When the reaction Hf(NMe2)4 → C8H23HfN4* + H* (by C-H scission; Hf(NMe2)4 = tetrakis(dimethylamido)hafnium) at a full inhibitor layer of hexamethyldisilazane (bound by SiMe3(NHSiMe3) → Si2C6H18N* + ½ H2; 2.0 per nm²) on bare W(110) (1.48 nm² cell) is calculated with r²SCAN+rVV10 (remark: an unconfirmed saddle; the inhibitors move aside, over an unknown barrier), the dTS(C–H), reacting atoms is 1.82 Å, the dTS(H–W), reacting atoms is 2.21 Å and the dTS(C–W), reacting atoms is 3.10 Å. When the reaction Ru(tmm)(CO)3 → C7H5O3Ru* + H* (by C-H scission; Ru(tmm)(CO)3 = tricarbonyl(trimethylenemethane)ruthenium) at a full inhibitor layer of (dimethylamino)trimethylsilane (bound by SiMe3(NMe2) → SiC5H14N* + ½ H2; 1.9 per nm²) on pristine Ru(0001) (1.57 nm² cell) is calculated with r²SCAN+rVV10 (remark: the inhibitors move aside, over an unknown barrier), the dTS(C–H), reacting atoms is 1.51 Å, the dTS(H–Ru), reacting atoms is 1.64 Å and the dTS(C–Ru), reacting atoms is 2.09 Å. When the reaction Ru(EtCp)2 → C14H17Ru* + H* (by C-H scission; Ru(EtCp)2 = bis(ethylcyclopentadienyl)ruthenium) at a full inhibitor layer of (dimethylamino)trimethylsilane (bound by SiMe3(NMe2) → SiC5H14N* + ½ H2; 2.0 per nm²) on pristine Co(0001) (1.47 nm² cell) is calculated with r²SCAN+rVV10 (remark: the inhibitors move aside, over an unknown barrier), the dTS(C–H), reacting atoms is 1.63 Å, the dTS(H–Co), reacting atoms is 1.52 Å and the dTS(C–Co), reacting atoms is 1.96 Å.